Relaxed structures from a DFT study of interstitial C near the interface of nitrided SiO2 on the polar faces of 4H-SiC

They can include metastable forms and reference structures, such as a clean host or a free molecule. Learned potentials proposed many of the starting structures, and made any amorphous part.

A periodic cell (C84H3N13O62Si122, charge -2), relaxed in HSE06:
284
Lattice="11.0972 0 0 -0.4268 11.089 0 -0.4669 -0.38 26.8402" pbc="T T T"
C 7.995 0.702 0.544
C 2.034 2.066 0.732
C 3.303 7.294 0.717
C 0.222 7.948 0.696
C 10.133 2.941 0.813
C 6.345 6.524 0.781
N 5.002 1.38 0.926
C 1.22 5.059 0.891
N 8.387 8.798 0.903
N 5.417 9.568 0.892
N 10.569 10.964 0.882
N 7.101 3.613 0.98
N 4.202 4.289 0.998
N 9.262 5.845 1.003
N 2.465 10.249 0.952
Si 9.742 1.123 1.327
Si 5.039 7.86 1.329
Si 10.063 9.296 1.316
Si 7.117 10.015 1.288
Si 1.586 0.322 1.384
Si 6.686 1.902 1.377
Si 3.767 2.591 1.399
Si 8.061 7.088 1.432
Si 2.006 8.556 1.356
Si 4.149 10.766 1.393
Si 0.761 3.333 1.464
Si 8.781 4.152 1.46
Si 5.855 4.775 1.477
Si 2.954 5.515 1.458
Si -0.153 6.258 1.496
C 9.683 1.12 3.187
C 6.726 1.846 3.232
C 5.003 7.778 3.228
C 2.008 8.503 3.243
C 10.142 9.244 3.219
C 7.139 10.036 3.207
C 1.587 0.384 3.26
C 3.718 2.597 3.279
C 0.738 3.333 3.32
C 8.843 4.137 3.289
C 5.867 4.83 3.333
C 2.889 5.568 3.318
C -0.107 6.301 3.333
C 7.987 7.075 3.292
C 4.153 10.738 3.269
Si 6.293 0.164 3.891
Si 3.296 0.876 3.907
Si 0.278 1.601 3.919
Si 5.456 3.082 3.943
Si 2.446 3.827 3.936
Si 4.593 6.062 3.932
Si 1.598 6.795 3.924
Si 9.7 7.548 3.917
Si 6.714 8.315 3.88
Si 3.721 9.016 3.881
Si 0.736 9.748 3.884
Si 8.855 10.505 3.852
Si 8.437 2.424 3.961
Si 10.537 4.568 3.958
Si 7.568 5.339 3.962
C 9.186 2.387 5.66
C 7.737 2.796 5.673
C 6.275 0.151 5.798
C 3.338 0.865 5.802
C 0.466 1.552 5.797
C 5.251 3.148 5.813
C 2.38 3.859 5.814
C 10.564 4.675 5.814
C 7.55 5.462 5.819
C 4.58 6.083 5.811
C 1.612 6.82 5.81
C 9.705 7.56 5.801
C 6.694 8.345 5.783
C 3.72 9.014 5.787
C 0.753 9.729 5.785
C 8.872 10.451 5.766
Si 1.666 0.341 6.407
Si 9.89 1.015 6.426
Si 3.631 2.626 6.42
Si 0.663 3.342 6.391
Si 8.812 4.107 6.364
Si 5.873 4.831 6.406
Si 2.875 5.569 6.41
Si -0.105 6.345 6.406
Si 7.98 7.121 6.415
Si 5.006 7.798 6.414
Si 2.029 8.518 6.424
Si 10.141 9.25 6.411
Si 7.147 10.045 6.406
Si 4.166 10.726 6.415
Si 6.484 1.903 6.456
C 1.601 0.349 8.299
C 9.71 1.069 8.305
C 6.668 1.85 8.341
C 3.707 2.601 8.308
C 0.721 3.334 8.291
C 8.819 4.086 8.264
C 5.845 4.825 8.309
C 2.876 5.563 8.298
C -0.128 6.319 8.293
C 7.986 7.064 8.319
C 4.997 7.782 8.315
C 2.014 8.51 8.332
C 10.133 9.255 8.317
C 7.132 9.999 8.308
C 4.141 10.722 8.324
Si 10.076 2.833 8.822
Si -0.102 -0.12 8.95
Si 7.984 0.631 8.915
Si 2.016 2.076 8.884
Si 7.129 3.591 8.898
Si 4.142 4.325 8.933
Si 1.156 5.091 8.872
Si 9.265 5.798 8.902
Si 6.279 6.547 8.928
Si 3.293 7.276 8.948
Si 8.42 8.78 8.935
Si 5.427 9.497 8.94
Si 4.974 1.362 8.954
Si 0.298 8.018 8.95
Si 2.438 10.228 8.961
C 10.076 2.831 10.697
C 1.163 5.105 10.745
C 7.984 0.635 10.828
C 2.035 2.063 10.753
C 7.131 3.596 10.818
C 9.269 5.8 10.822
C 6.275 6.545 10.836
C 8.417 8.784 10.838
C -0.102 -0.104 10.857
C 4.977 1.362 10.851
C 4.143 4.327 10.855
C 3.28 7.268 10.865
C 0.281 8.016 10.867
C 5.415 9.484 10.851
C 2.425 10.223 10.88
Si 0.718 3.331 11.124
Si 9.707 1.145 11.417
Si 6.694 1.875 11.423
Si 8.859 4.06 11.409
Si 7.992 7.047 11.418
Si 7.121 10.004 11.443
Si 1.591 0.392 11.501
Si 3.694 2.6 11.455
Si 5.865 4.819 11.459
Si 2.841 5.537 11.475
Si -0.125 6.272 11.47
Si 4.988 7.75 11.481
Si 1.985 8.49 11.483
Si 10.12 9.278 11.473
Si 4.138 10.723 11.462
C 0.728 3.328 12.855
C 9.724 1.171 13.328
C 6.679 1.885 13.303
C 8.899 4.05 13.342
C 7.999 7.058 13.292
C 7.108 10.011 13.338
C 3.681 2.614 13.373
C 5.904 4.832 13.387
C 2.82 5.5 13.425
C -0.133 6.249 13.437
C 4.968 7.72 13.412
C 1.966 8.481 13.378
C 10.111 9.312 13.389
C 4.134 10.709 13.359
C 1.59 0.417 13.499
Si 6.254 0.163 13.933
Si 0.353 1.841 13.879
Si 8.404 2.359 13.907
Si 2.202 3.736 13.871
Si -0.38 4.38 13.877
Si 7.664 5.33 13.906
Si 9.676 7.58 13.944
Si 3.684 8.979 13.925
Si 8.802 10.557 13.933
Si 3.332 0.89 14.001
Si 5.418 3.129 13.975
Si 4.55 5.96 14.041
Si 6.7 8.263 13.955
Si 1.561 6.727 14.072
Si 0.716 9.744 14.061
C 0.725 3.302 15.17
H 6.718 8.256 15.437
O 7.961 5.453 15.526
O 3.641 0.974 15.63
O 8.387 2.196 15.552
O 3.487 8.931 15.553
O 8.55 10.743 15.574
N 6.3 0.416 15.683
N 5.375 3.107 15.746
O 4.549 5.676 15.69
N 9.512 7.773 15.665
N 0.737 9.427 15.814
N 1.624 6.792 15.863
Si 7.921 0.762 16.171
Si 5.059 1.471 16.278
H 0.708 3.275 16.258
Si 2.126 8.434 16.275
Si 8.99 6.32 16.417
Si 5.013 4.496 16.719
O 10.355 5.445 16.714
Si -0.616 8.773 16.688
Si 0.606 6.262 17.177
O 6.12 5.176 17.707
O 8.221 6.771 17.738
O 0.025 7.686 17.725
O 7.917 0.875 17.754
O 3.928 3.934 17.835
O 2.575 8.436 17.809
O 9.784 9.695 17.823
O 4.908 1.522 17.899
Si 6.88 6.347 18.512
O 1.152 5.664 18.61
Si 4.001 2.587 18.743
O 5.965 7.673 18.692
O 0.283 0.663 18.817
O 2.517 1.988 18.947
Si 10.017 10.48 19.208
Si 7.624 0.384 19.25
Si 2.462 8.86 19.342
O 6.034 10.338 19.299
O 2.071 10.428 19.375
Si 1.721 0.747 19.56
Si 5.536 8.842 19.728
O 9.002 -0.245 19.762
O 7.444 5.811 19.921
Si 0.679 6.385 20.026
O 3.946 8.781 19.965
O 7.412 1.727 20.117
O 10.139 6.213 20.121
O 1.428 7.846 20.081
O 4.612 2.786 20.216
O -0.375 9.838 20.557
Si 8.803 5.511 20.748
O 8.92 3.882 20.837
O 6.213 8.468 21.135
O 1.414 0.889 21.155
Si 7.91 2.702 21.321
O 1.184 5.682 21.397
Si 5.123 2.611 21.738
Si 0.209 10.704 21.828
O 6.541 3.387 21.867
O 7.627 10.408 22.144
O 5.452 1.078 22.158
O 8.563 6.104 22.217
O 8.632 1.83 22.476
Si 6.62 9.207 22.498
O 3.99 3.119 22.748
O 10.523 0.078 22.761
O 1.264 9.945 22.79
Si 8.964 0.332 23.003
Si 1.287 5.786 23.008
O 5.342 9.825 23.251
O 7.347 8.142 23.417
Si 5.301 0.247 23.545
O 1.85 4.373 23.51
Si 7.74 6.592 23.501
O 2.323 6.93 23.462
O 6.412 5.692 23.694
O -0.101 6.105 23.75
O 3.737 0.225 23.852
Si 3.189 3.664 24.036
Si 2.044 10.378 24.157
O 8.607 0.006 24.554
O 4.587 7.316 24.626
O 6.156 0.879 24.774
O 4.203 4.686 24.762
Si 5.294 5.871 24.842
O 8.656 6.547 24.803
Si 2.998 7.532 24.796
O 2.577 9.068 24.903
O 1.522 0.156 25.115
O 2.645 2.544 25.058
Si 10.134 6.046 25.128
O -0.039 2.174 25.22
O 8.297 2.352 25.342
Si 7.612 0.863 25.538
O 9.977 4.465 25.466
Si 1.431 1.666 25.71
Si 9.745 2.908 25.853
O 2.581 6.731 26.14
O -0.276 7.143 26.134
O 6.088 5.905 26.228
H 0.794 4.678 26.642

A periodic cell (C83H3N13O62Si122), relaxed in r2SCAN:
283
Lattice="11.0972 0 0 -0.4268 11.089 0 -0.4669 -0.38 26.8402" pbc="T T T"
C 7.982 0.669 0.534
C 2.03 2.05 0.724
C 3.286 7.272 0.695
C 0.207 7.923 0.672
C 6.346 6.494 0.764
N 5.003 1.358 0.918
C 10.114 2.913 0.86
C 1.218 5.037 0.872
N 8.381 8.765 0.875
N 5.4 9.544 0.86
N 2.441 10.236 0.927
N 10.549 10.949 0.882
N 4.209 4.27 0.982
N 7.112 3.568 1.052
N 9.249 5.777 1.096
Si 7.101 9.979 1.242
Si 9.716 1.089 1.308
Si 5.027 7.832 1.284
Si 1.993 8.537 1.327
Si 10.055 9.264 1.276
Si 4.128 10.738 1.348
Si 1.574 0.314 1.357
Si 6.687 1.853 1.36
Si 3.766 2.575 1.367
Si 0.763 3.315 1.447
Si 2.951 5.498 1.429
Si 8.052 7.059 1.421
Si 5.857 4.757 1.461
Si -0.148 6.234 1.48
Si 8.78 4.088 1.581
C 1.567 0.382 3.248
C 9.678 1.004 3.199
C 6.666 1.74 3.237
C 4.99 7.757 3.201
C 2.003 8.501 3.222
C 10.153 9.196 3.19
C 7.115 10.003 3.174
C 4.103 10.698 3.234
C 3.735 2.584 3.263
C 0.742 3.329 3.31
C 5.882 4.821 3.322
C 2.892 5.554 3.296
C -0.061 6.327 3.317
C 7.978 7.114 3.282
C 8.887 4.256 3.481
Si 8.853 10.379 3.822
Si 6.214 0.06 3.861
Si 3.28 0.866 3.886
Si 0.267 1.599 3.89
Si 5.469 3.069 3.91
Si 2.467 3.816 3.916
Si 4.59 6.047 3.91
Si 1.625 6.807 3.91
Si 9.712 7.528 3.908
Si 6.686 8.305 3.861
Si 3.7 8.988 3.86
Si 0.73 9.737 3.867
Si 10.636 4.639 3.96
Si 7.542 5.437 3.958
Si 8.292 1.828 4.113
C 8.655 3.354 4.708
C 8.837 10.419 5.736
C 6.243 0.101 5.766
C 3.29 0.881 5.781
C 0.278 1.619 5.778
C 5.465 3.096 5.794
C 2.467 3.837 5.796
C 10.666 4.684 5.827
C 7.53 5.477 5.827
C 4.585 6.066 5.793
C 1.631 6.831 5.798
C 9.708 7.55 5.795
C 6.678 8.315 5.766
C 3.712 9.008 5.768
C 0.734 9.749 5.767
Si 9.651 1.067 6.335
Si 8.889 4.276 6.265
Si 1.576 0.385 6.391
Si 6.721 1.811 6.368
Si 3.747 2.606 6.406
Si 0.747 3.359 6.406
Si 5.873 4.848 6.42
Si 2.887 5.573 6.411
Si -0.067 6.37 6.425
Si 7.976 7.133 6.431
Si 4.993 7.79 6.412
Si 2.024 8.536 6.42
Si 10.135 9.255 6.409
Si 7.115 9.997 6.4
Si 4.125 10.723 6.41
C 9.674 1.113 8.233
C 8.83 4.076 8.17
C 1.588 0.378 8.271
C 6.725 1.861 8.272
C 3.743 2.612 8.282
C 0.746 3.346 8.281
C 5.855 4.833 8.303
C 2.885 5.572 8.29
C -0.115 6.337 8.294
C 7.989 7.074 8.316
C 4.996 7.786 8.305
C 2.013 8.527 8.32
C 10.127 9.273 8.302
C 7.129 10.003 8.294
C 4.14 10.734 8.304
Si 10.095 2.846 8.815
Si -0.114 -0.091 8.911
Si 7.989 0.634 8.921
Si 5.005 1.373 8.917
Si 2.042 2.09 8.879
Si 7.143 3.598 8.887
Si 4.153 4.337 8.939
Si 1.171 5.108 8.884
Si 9.275 5.816 8.889
Si 6.279 6.559 8.936
Si 8.421 8.791 8.943
Si 5.423 9.503 8.94
Si 3.293 7.29 8.952
Si 0.301 8.042 8.958
Si 2.432 10.248 8.952
C 2.051 2.08 10.739
C 10.087 2.848 10.677
C 1.172 5.117 10.744
C -0.107 -0.081 10.823
C 7.993 0.643 10.817
C 5.002 1.377 10.817
C 7.148 3.606 10.794
C 4.153 4.339 10.847
C 9.275 5.804 10.802
C 6.28 6.557 10.831
C 8.422 8.794 10.832
C 5.419 9.494 10.841
C 3.284 7.282 10.859
C 0.285 8.034 10.862
C 2.428 10.242 10.862
Si 0.733 3.344 11.134
Si 9.712 1.159 11.418
Si 6.707 1.885 11.424
Si 8.87 4.072 11.413
Si 7.997 7.057 11.422
Si 1.593 0.409 11.493
Si 3.711 2.611 11.451
Si 5.874 4.83 11.461
Si 2.851 5.551 11.483
Si -0.117 6.286 11.474
Si 4.991 7.762 11.489
Si 1.99 8.508 11.488
Si 10.124 9.298 11.473
Si 7.124 10.011 11.45
Si 4.146 10.738 11.456
C 0.733 3.336 12.861
C 9.728 1.184 13.32
C 6.689 1.897 13.296
C 8.905 4.061 13.337
C 8.007 7.067 13.288
C 7.115 10.021 13.337
C 4.142 10.724 13.347
C 3.693 2.621 13.362
C 5.911 4.841 13.38
C 2.829 5.513 13.422
C -0.125 6.263 13.432
C 4.974 7.734 13.411
C 1.974 8.497 13.372
C 10.118 9.327 13.382
C 1.595 0.428 13.487
Si 6.261 0.173 13.939
Si 0.36 1.85 13.89
Si 8.41 2.371 13.913
Si 2.214 3.745 13.877
Si -0.372 4.393 13.888
Si 7.669 5.341 13.912
Si 9.682 7.595 13.95
Si 3.69 8.995 13.929
Si 8.81 10.568 13.939
Si 3.338 0.899 14.002
Si 5.427 3.139 13.98
Si 4.558 5.972 14.047
Si 6.707 8.273 13.964
Si 1.571 6.742 14.078
Si 0.723 9.757 14.07
C 0.736 3.312 15.184
H 6.724 8.263 15.445
O 7.96 5.462 15.528
O 3.643 0.981 15.628
O 8.393 2.207 15.555
O 3.494 8.955 15.554
O 8.563 10.757 15.575
N 6.308 0.424 15.684
N 5.381 3.115 15.743
O 4.559 5.69 15.689
N 9.51 7.788 15.663
N 0.742 9.442 15.82
N 1.636 6.807 15.858
Si 7.93 0.771 16.188
Si 5.063 1.477 16.289
H 0.722 3.288 16.273
Si 2.139 8.449 16.292
Si 8.992 6.331 16.424
Si 5.017 4.505 16.726
O 10.363 5.456 16.696
Si -0.619 8.789 16.697
Si 0.615 6.268 17.176
O 6.131 5.18 17.706
O 8.229 6.782 17.747
O 0.033 7.697 17.722
O 7.923 0.883 17.768
O 3.922 3.941 17.827
O 2.598 8.425 17.82
O 9.758 9.7 17.825
O 4.915 1.529 17.907
Si 6.879 6.358 18.517
O 1.16 5.666 18.604
Si 3.999 2.598 18.748
O 5.959 7.684 18.681
O 0.283 0.659 18.821
O 2.517 1.995 18.953
Si 10.01 10.48 19.215
Si 7.622 0.395 19.271
O 6.03 10.348 19.315
Si 2.472 8.86 19.356
O 2.077 10.427 19.364
Si 1.725 0.746 19.561
Si 5.54 8.844 19.735
O 9.003 -0.231 19.789
O 7.436 5.819 19.928
Si 0.682 6.383 20.022
O 3.951 8.784 19.993
O 7.407 1.742 20.134
O 10.14 6.224 20.114
O 1.434 7.843 20.091
O 4.619 2.809 20.218
O -0.378 9.816 20.554
Si 8.802 5.527 20.748
O 8.922 3.898 20.862
O 6.237 8.451 21.133
O 1.422 0.87 21.163
Si 7.912 2.716 21.34
O 1.189 5.656 21.384
Si 5.123 2.612 21.739
Si 0.208 10.681 21.822
O 6.539 3.388 21.902
O 5.437 1.068 22.145
O 8.563 6.141 22.215
O 7.594 10.427 22.159
O 8.641 1.843 22.499
Si 6.605 9.205 22.498
O 10.523 0.059 22.762
O 3.983 3.103 22.758
O 1.256 9.91 22.791
Si 8.967 0.334 22.997
Si 1.285 5.769 22.99
O 5.301 9.803 23.237
O 2.327 6.916 23.448
Si 5.274 0.232 23.524
O 1.832 4.36 23.528
Si 7.72 6.607 23.492
O 7.331 8.162 23.452
O 6.388 5.703 23.667
O -0.114 6.083 23.726
O 3.713 0.225 23.864
Si 3.178 3.652 24.037
Si 2.028 10.36 24.153
O 8.624 0.014 24.565
O 4.579 7.309 24.698
O 6.136 0.856 24.768
O 4.191 4.673 24.779
Si 5.29 5.854 24.834
O 8.629 6.524 24.807
Si 2.981 7.519 24.789
O 2.565 9.057 24.922
O 1.494 0.136 25.116
O 2.628 2.535 25.072
Si 10.117 6.031 25.092
O -0.081 2.158 25.259
O 8.251 2.359 25.382
Si 7.594 0.851 25.511
O 9.954 4.464 25.505
Si 1.409 1.651 25.691
Si 9.704 2.909 25.877
O 2.518 6.696 26.118
O -0.286 7.128 26.102
O 6.126 5.843 26.212
H 0.791 4.662 26.622
